Simulation summary

| crystal | symmetry | case | method | result |
|---|---|---|---|---|
| trigonal Ni-Ag-Cu-Al compound NiAgCu₂Al₆ | P3m1, #156 | - | BEEF-vdW | DOS near EF (about ±0.4 eV) 0.269 states/eV per atom |
| Cu6BiAsS8 | F-43m | - | DFT (LDA) | DOS near EF (about ±0.4 eV) 0.527 states/eV per atom |
| tetragonal yttrium ruthenium nickel phosphide Y₂RuNi₃P₄ | P4̄m2, #115 | sulfur replacing phosphorus (site 2 of 3), site fraction 1/16 | hybrid DFT (HSE06) | DOS near EF (about ±0.4 eV) 0.318 states/eV per atom |
| rhombohedral zirconium nickel sulfide ZrNi₃S₃ | R3̄, #148 | palladium replacing nickel, site fraction 1/12 | vdW-DF | DOS near EF (about ±0.4 eV) 0.742 states/eV per atom; spin polarisation near the Fermi level -10.12 %; total magnetization of the cell 3.423 μ_B; largest on-site spin moment 0.278 μ_B |
| Y4HfC5 | I4/m | - | hybrid DFT (HSE06) | DOS near EF (about ±0.4 eV) 0.518 states/eV per atom |
| orthorhombic ordered V₇W₀.₅Mo₀.₅ | Cmmm, #65 | neutral vanadium vacancy defect (site 5 of 6), cell size N_atoms = 32 | DFT-PBEsol | DOS near EF (about ±0.4 eV) 1.424 states/eV per atom |
| orthorhombic magnesium lanthanum iridium germanide MgLa₂Ir₃Ge₄ | C222, #21 | gallium replacing germanium (site 1 of 3), site fraction 1/12 | hybrid DFT (HSE06) | DOS near EF (about ±0.4 eV) 0.457 states/eV per atom |
| AuCu3-type Al₃U | - | neutral aluminum vacancy defect, cell size N_atoms = 32 | hybrid DFT (HSE06) | DOS near EF (about ±0.4 eV) 0.404 states/eV per atom; total magnetization of the cell 0.000 μ_B; largest on-site spin moment 2.340 μ_B |
| trigonal SnW₃S₇Se | P3m1, #156 | - | BEEF-vdW | DOS near EF (about ±0.4 eV) 0.060 states/eV per atom |
| Fe18ReGe17 | P-62m | - | MS-B86bl | DOS near EF (about ±0.4 eV) 0.679 states/eV per atom; spin polarisation near the Fermi level -23.90 %; largest on-site spin moment 1.741 μ_B |
| TiCu3Zn4 | P4/mmm | Pd substituting for Cu (site 3 of 3), 1 in 12 | DFT (r2SCAN) | DOS near EF (about ±0.4 eV) 0.502 states/eV per atom |
| monoclinic ordered Hf₀.₇₅Zr₀.₂₅NiGe | Pm, #6 | - | DFT-PBEsol | DOS near EF (about ±0.4 eV) 0.417 states/eV per atom; alloy formation enthalpy from the Pnma parent compounds HfNiGe and ZrNiGe 0.184 meV atom⁻¹ |
| cubic Ti-Mo-Al compound TiMo₂Al | F4̄3m, #216 | gallium replacing aluminum, site fraction 1/16 | OFR2 | DOS near EF (about ±0.4 eV) 0.901 states/eV per atom |
| tetragonal ordered BaAg₂Sb₀.₅As₁.₅ | P4̄m2, #115 | - | hybrid DFT (HSE06) | DOS near EF (about ±0.4 eV) 0.251 states/eV per atom |
| triclinic VMo₃S₃Te₅ | P1, #1 | bismuth replacing molybdenum (site 1 of 3), site fraction 1/6 | optB88-vdW | DOS near EF (about ±0.4 eV) 0.501 states/eV per atom |
| Pd2Si | P31m | Li substituting for Pd (4-fold site), 1 in 18 | hybrid DFT (HSE06) | DOS near EF (about ±0.4 eV) 0.148 states/eV per atom |